Zr substituted at the Ru position in non-crystalline Ru₅₀Ti₅₀, mean over sites; r²SCAN (remark: a learned potential made the glass); q_Bader(Zr): 0.89 e; V_Bader(Zr): 15.7 Å3; m_Zr: 0 Bohr magnetons; nearest-neighbor distance of Zr: 2.56 Å